DFT results

As measured, Cs2ZrBr6 (Fm-3m) has a formation enthalpy of -1665 kJ/mol (298 K). vacancy-ordered double perovskite cesium zirconium bromide (Fm-3m) was studied in LDA, where its E_form equals -2.01 eV atom⁻¹. Ga2Al3P2Sb3 (R3m) was studied in SOGGA, where its E_form equals -0.14 eV atom⁻¹. Be3Zn2S3Se2 (R3m) was studied in r²SCAN, where its E_form equals -0.96 eV atom⁻¹. LuH2O2Cl (P21/m) was studied in GGA-PBEsol, where its E_form equals -2.14 eV atom⁻¹. LaRu2Si2B (P4/mmm) was studied in SCAN, where its E_form equals -0.71 eV atom⁻¹. Within PET-MAD-S 1.6 (machine-learned potential), Ta2ZrTiN4 (Cmmm) is found to have an E_form of -1.47 eV atom⁻¹. Within r²SCAN, MgPt2Zn (P4/mmm) is found to have an E_form of -0.79 eV atom⁻¹. Zr3Sb2O3 (Cmcm) was studied in r²SCAN, where its E_form equals -1.92 eV atom⁻¹. Within GGA-PBEsol, CdAsO2Cl (P21/m) is found to have an E_form of -1.20 eV atom⁻¹. Within optB88-vdW, Sn2Ge3SeTe4 (R3m) (remark: doubtful: it includes the strain energy of another functional's geometry) is found to have an E_form of -0.23 eV atom⁻¹. BaSr2CaPt (P4/mmm) was studied in MS-PBEl, where its E_form equals -0.35 eV atom⁻¹. Within BEEF-vdW, CuNbVO6 (P1) is found to have an E_form of -2.07 eV atom⁻¹.